Computed values

Formula; Space group; System; Method; Result
NbTiN2; P4/mmm, no. 123; uniaxial [100] strain of +2%, laterally clamped; MACE-MPA-0 (machine-learned potential); "strain-induced change in total energy 5.203 meV/atom; uniaxial stress (+ tensile, − compressive) 7.850 GPa"
Si2GeSn; P-4m2, no. 115; (001)-plane biaxial strain: +2%; revPBE; "strain-induced change in total energy 6.736 meV/atom; average of the two in-plane principal stresses (tension taken as positive) 1.987 GPa"
RuCoNi2Si8; Cmmm; +2.25% biaxial strain in the (001) plane; PET-OMat-S (machine-learned potential); "strain-induced change in total energy 7.437 meV/atom; average of the two in-plane principal stresses (tension taken as positive) 3.636 GPa"
Nb2TaNa3O9; P-3m1, no. 164; (0001)-plane biaxial strain: +3%; PBE; "strain-induced change in total energy 20.05 meV/atom; average of the two in-plane principal stresses (tension taken as positive) 8.536 GPa"
stannite Cu2CdSiTe4; I-42m; +0.8% uniaxial strain along [110]; PET-OMAD-S (machine-learned potential); "strain-induced change in total energy 0.285 meV/atom; uniaxial stress (+ tensile, − compressive) 0.425 GPa"
vacancy-ordered double perovskite SnRb2Br6; -; +3% (110) biaxial strain, out-of-plane dimension fixed; PBEsol; "strain-induced change in total energy 4.528 meV/atom; average of the two in-plane principal stresses (tension taken as positive) 0.694 GPa"
Ge7Si5; P3m1, no. 156; (10-10)-plane biaxial strain: -1.5%; PBEsol; "strain-induced change in total energy 5.400 meV/atom; average of the two in-plane principal stresses (tension taken as positive) -2.738 GPa"
B1 NbC; -; +2.25% (001) biaxial strain, out-of-plane dimension fixed; PET-OMat-S (machine-learned potential); "strain-induced change in total energy 23.56 meV/atom; average of the two in-plane principal stresses (tension taken as positive) 13.90 GPa"
ZnS; P3m1, no. 156; uniaxial [0001] strain of -2.4%; SevenNet-0 (machine-learned potential); "strain-induced change in total energy 3.786 meV/atom; uniaxial stress (+ tensile, − compressive) -2.453 GPa"
SnGe2Si5; P3m1, no. 156; (0001)-plane biaxial strain: -1.6%; PET-OMat-S (machine-learned potential); "strain-induced change in total energy 5.793 meV/atom; average of the two in-plane principal stresses (tension taken as positive) -2.566 GPa"
MgCdSTe; R3m; +1% biaxial strain in the (11-20) plane, other dimensions held; PBE; "strain-induced change in total energy 1.463 meV/atom; average of the two in-plane principal stresses (tension taken as positive) 0.922 GPa"
Zn3Cd2MgO6; Cm, no. 8; uniaxial [001] strain of -1.5%; MACE-MPA-0 (machine-learned potential); "strain-induced change in total energy 0.733 meV/atom; uniaxial stress (+ tensile, − compressive) -1.114 GPa"
SnTiPb2O6; Fm-3m, no. 225; uniaxial [110] strain of +2%; BLYP; "strain-induced change in total energy 1.742 meV/atom; uniaxial stress (+ tensile, − compressive) 2.321 GPa"
Nb3ZrC4; R-3m, no. 166; (0001)-plane biaxial strain: +3%; PET-OMAD-S (machine-learned potential); "strain-induced change in total energy 27.11 meV/atom; average of the two in-plane principal stresses (tension taken as positive) 12.68 GPa"
TiSi2O6; C222, no. 21; uniaxial [100] strain of +2%, laterally clamped; PET-OMat-S+D3(BJ) (machine-learned potential); "strain-induced change in total energy 3.237 meV/atom; uniaxial stress (+ tensile, − compressive) 3.291 GPa"
Cd2ZnS3; I-4m2; -3% biaxial strain in the (001) plane; PET-OMat-S (machine-learned potential); "strain-induced change in total energy 8.609 meV/atom; average of the two in-plane principal stresses (tension taken as positive) -1.937 GPa"